First-principles data

Zr4SnC2Se [P-6m2], (11-20) slab, 6.8 Å thick layer
functional: HSE03
density of states N(E) averaged over approximately EF ± 0.2 eV: 0.500 states/eV per atom

niobium vanadium boride NbVB [I4/mmm], (001) slab, 13.0 Å thick layer
functional: WC
density of states N(E) averaged over approximately EF ± 0.2 eV: 0.773 states/eV per atom

intermetallic FeCu8 [I4/mmm], (100) slab, 7.6 Å thick layer
functional: r2SCAN+rVV10
remark: not the ground state
density of states N(E) averaged over approximately EF ± 0.2 eV: 0.602 states/eV per atom
largest atomic spin magnetic moment: 3.156 μ_B

hafnium palladium antimonide HfPdSb [Pnma], (010) slab, 8.7 Å thick layer
functional: r2SCAN
density of states N(E) averaged over approximately EF ± 0.2 eV: 0.594 states/eV per atom